## CoO4Zn2 in P4122
r²SCAN+U and HSE06 results
electronic permittivity: 5.90
ionic permittivity: 6.29
refractive index: 2.43
birefringence: 0.065
reflectance below the gap: 0.174
electronic polarisability: 10.4 Å³ per formula unit

## Sr3(AsO4)2 (strontium arsenate) in R-3m
DFT (r2SCAN) results
remark: has imaginary modes
electronic permittivity: 3.15
refractive index: 1.78
birefringence: 0.017
reflectance below the gap: 0.078
electronic polarisability: 18.0 Å³ per formula unit
highest polar longitudinal frequency: 934 cm-1

## AsBaCrO6 in P312
hybrid DFT (HSE06) results
electronic permittivity: 4.27
refractive index: 2.07
birefringence: 0.332
reflectance below the gap: 0.121
electronic polarisability: 15.2 Å³ per formula unit

## AuCoO2 in R-3m
hybrid DFT (HSE06) results
electronic permittivity: 10.1
refractive index: 3.17
birefringence: 0.594
reflectance below the gap: 0.271
electronic polarisability: 7.88 Å³ per formula unit

## Li2NaSb in Fm-3m
DFT (r2SCAN) results
electronic permittivity: 7.76
ionic permittivity: 7.52
refractive index: 2.79
birefringence: 0.000
reflectance below the gap: 0.222
electronic polarisability: 13.0 Å³ per formula unit

## Cs3(B12H12)Cl in R-3m
DFT (r2SCAN) results
electronic permittivity: 2.83
ionic permittivity: 2.70
refractive index: 1.68
birefringence: 0.003
reflectance below the gap: 0.065
electronic polarisability: 33.2 Å³ per formula unit

## CsSrF3 (cesium strontium fluoride) in Pm-3m
hybrid DFT (HSE06) results
electronic permittivity: 2.11
refractive index: 1.45
birefringence: 0.000
reflectance below the gap: 0.034
electronic polarisability: 6.96 Å³ per formula unit

## Se4SiSn in P-42c
r²SCAN and r²SCAN+rVV10 results
electronic permittivity: 6.91
ionic permittivity: 3.03
refractive index: 2.63
birefringence: 0.036
reflectance below the gap: 0.202
electronic polarisability: 26.4 Å³ per formula unit